Computed values

Stillinger-Weber (force field) run on Cd4HgS2TeSe2 (space group Cm, no. 8) finished: isotropic shear modulus μ (Hill approximation) = 28.32 GPa, modulus of elasticity (Hill average) = 72.31 GPa, maximum zone-centre phonon frequency ω_max of the modelled cell = 358.0 cm^-1, mixing enthalpy with respect to Cm Cd4HgS2Se3 and Cm Cd4HgS2Te3 = 11.17 meV per atom, Poisson's ratio (Voigt–Reuss–Hill average) = 0.277, speed of sound (longitudinal, polycrystalline) = 3.911 km s⁻¹
PBEsol run on Li4Tl2ICl5 (space group I-42m, no. 121) finished: isotropic shear modulus μ (Hill approximation) = 8.17 GPa, modulus of elasticity (Hill average) = 21.94 GPa, maximum zone-centre phonon frequency ω_max of the modelled cell = 421.1 cm^-1, mixing enthalpy with respect to P-4m2 Li2TlI3 and P-4m2 Li2TlCl3 = 28.17 meV per atom, Poisson's ratio (Voigt–Reuss–Hill average) = 0.343, speed of sound (longitudinal, polycrystalline) = 2.840 km s⁻¹
MACE-MPA-0 (machine-learned potential) run on Nb2Ir6AlSi3 (space group I4mm, no. 107) finished: isotropic shear modulus μ (Hill approximation) = 102.2 GPa, modulus of elasticity (Hill average) = 272.9 GPa, maximum zone-centre phonon frequency ω_max of the modelled cell = 391.4 cm^-1, mixing enthalpy with respect to P4/mmm NbIr3Al2 and P4/mmm NbIr3Si2 = -10.04 meV per atom, Poisson's ratio (Voigt–Reuss–Hill average) = 0.335, speed of sound (longitudinal, polycrystalline) = 5.380 km s⁻¹
PET-OMat-S (machine-learned potential) run on RhPtNi2 (space group P4mm, no. 99) finished: isotropic shear modulus μ (Hill approximation) = 92.10 GPa, modulus of elasticity (Hill average) = 241.2 GPa, elastic tensor component C11 = 345.1 GPa, elastic tensor component C12 = 144.1 GPa, elastic tensor component C13 = 174.6 GPa, elastic tensor component C33 = 242.9 GPa